Within RPBE on r2SCAN geometries, vacancy-assisted La migration in tetragonal titanium nitride (Ti2N) [No. 136] (at a Ti lattice site with a paired Ti vacancy, rich limits bounded by the pure elements or by spontaneously forming vacancies, no competing compounds included) (remark: the same calculation in r2SCAN missed its lab check; diffusion in real samples may be far faster) is found to have a Ti-rich activation energy for diffusion via equilibrium vacancies of 5.08 eV and a N-rich activation energy for diffusion via equilibrium vacancies of 3.30 eV.